Computed values

Calculations on magnesium metasilicate (MgSiO₃) in C2/m (+2% biaxial strain in the (001) plane) with GGA-PBEsol yield a d_max from Si to its first coordination shell of 1.631 Å and a strain perpendicular to the (001) plane of -1.627 %.
With r²SCAN, we obtain for Si8CGe7 in Amm2 (+2% uniaxial strain along [100]) a d_max from Si to its first coordination shell of 2.420 Å and an average strain perpendicular to the loading direction of -0.395 %.